Formula & Space group & System & Method & Result & lab value \\
\hline
zinc blende GaSb & - & substitutional vanadium on the gallium site, substituted fraction x = 1/16 & HSE & calculated largest spacing between adjacent energy levels near the Fermi level 0.900 eV; calculated energy separation between the highest filled and lowest empty states 0.900 eV; total spin magnetic moment of the cell 2 Bohr magnetons; largest atomic spin magnetic moment 2.191 Bohr magnetons & undoped GaSb (F-43m): band gap 0.67 eV (298 K) \\
HfRuSi & Pnma & (010)-oriented surface, 8.1-Å-thick slab & r2SCAN+SOC & calculated band-gap energy 0.0 eV & - \\
InGa3Al2N6 & C2 & (100)-oriented surface, 9.6-Å-thick slab & HSE & EA 3.7 eV & - \\
Ba3Mg2 & P4/mmm & - & HSE & calculated band-gap energy 0.0 eV & - \\